Calculated properties

PBE0 run on double perovskite Ba₂ScNbO₆, under an applied pressure of 16 GPa finished: theoretical smallest valence-to-conduction band gap at the same k-point = 5.149 eV
r²SCAN run on La₂TeS [R-3m, #166] finished: ρ_calc = 6.111 g/cc, mean nearest-neighbour distance = 3.021 Å, cell parameter a = 4.336 Å, unit-cell parameter c = 21.91 Å, average distance from the La site to its 3 nearest neighbors = 2.935 Å